{"formula": "VWCl6", "sg": "P-31m", "xc": "r2SCAN+U+rVV10", "ρ_calc [g/cm³]": 3.77}
{"formula": "CaLu3Mg2Ga3", "sg": "Amm2", "xc": "r²SCAN", "formation energy per atom [eV/atom]": -0.43}
{"formula": "Rb₂AgScCl₆ (rubidium silver scandium chloride)", "sg": "Fm3̄m", "xc": "r2SCAN+rVV10", "ρ_calc [g/cm³]": 3.28, "energy above the convex hull of competing phases [meV/atom]": 1, "cohesive energy [eV/atom]": 3.81}
{"formula": "Ba₂Cu₄O₅Br₂", "sg": "I4/m", "xc": "PET-OMat, harmonic (on a structure that the potential relaxed and DFT didn't)", "wavenumber of the lowest-lying q = 0 optical phonon computed with an ML potential (negative for an unstable mode) [cm⁻¹]": 57, "highest zone-centre mode wavenumber from an ML force field neglecting LO/TO splitting [cm⁻¹]": 538, "lowest phonon frequency at cell-doubling wavevectors from a machine-learning potential (negative if imaginary) [cm⁻¹]": 26, "wavenumber of the largest imaginary mode from a machine-learned force field (written as negative, 0 if absent) [cm⁻¹]": 0, "highest phonon wavenumber calculated with a machine-learning force field [cm⁻¹]": 566, "MLIP-predicted mean phonon wavenumber [cm⁻¹]": 215}
{"formula": "Mn₂CoCuSb₂ (manganese cobalt copper antimonide)", "sg": "P4/nmm", "xc": "r²SCAN", "formation energy per atom [eV/atom]": -0.13}
{"formula": "CoRuP", "sg": "Pnma", "xc": "LDA", "formation energy per atom [eV/atom]": -0.62}
{"formula": "intermetallic MnGa₂", "sg": "C2/m", "xc": "r2SCAN+rVV10", "net magnetic moment μ [μ_B/atom]": 0.00}
{"formula": "K2Fe3Zn3As6", "sg": "Imm2", "xc": "the learned potential PET-OMATPES, at its own relaxed structure and not DFT's", "volume after relaxation with a machine-learning potential only [Å³/atom]": 23.86, "E_form (relaxed and evaluated with an ML potential) [eV/atom]": -0.229, "ML-predicted energy above hull at the ML-relaxed geometry [meV/atom]": 128}
{"formula": "SrSi₂ (strontium silicide)", "sg": "P4₃32", "xc": "PBE", "net magnetic moment μ [μ_B/atom]": 0.00}
{"formula": "LiBaSF", "sg": "P4/nmm", "xc": "HSE06", "computed E_g [eV]": 4.61}
{"formula": "Bi₂Ge₂SbTe₅", "sg": "R3̄m", "xc": "r2SCAN+D4", "atomic volume [Å³/atom]": 31.2}
{"formula": "Fe2MoO6", "sg": "C2", "xc": "r2SCAN+U", "atomic volume [Å³/atom]": 17.6}
{"formula": "TlPb₂TaSe₅ (thallium lead tantalum selenide)", "sg": "I4/mcm", "xc": "r²SCAN", "formation energy per atom [eV/atom]": -0.58}
{"formula": "LiCuAl₂Se₄ (lithium copper aluminum selenide)", "sg": "I4̄", "xc": "r2SCANh", "atomic volume [Å³/atom]": 22.2}
{"formula": "LiVB₄ (lithium vanadium boride)", "sg": "P6/mmm", "xc": "r²SCAN", "B_0 [GPa]": 157}
{"formula": "RbSbCl₆", "sg": "P4₂/mcm", "xc": "PBE", "formation energy per atom [eV/atom]": -1.05}